Calculated properties

Task: estimate the DFT (PBE) result for elemental ruthenium (Im-3m) (remark: doubtful: it includes the strain energy of another functional's geometry).
Answer: energy relative to the hcp structure 625.8 meV/atom

Q: What does WC give for metallic silver (Im-3m) (remark: doubtful: it includes the strain energy of another functional's geometry)?
A: The energy relative to the hcp structure is 25.45 meV/atom.

Q: What does CHGNet 0.3.0 (machine-learned potential) give for fcc lanthanum metal (Fm-3m)?
A: The energy relative to the hcp structure is 0.00 meV/atom.

Q: What does GFN1-xTB (tight binding) give for body-centered cubic titanium?
A: The energy relative to the hcp structure is 132.3 meV/atom.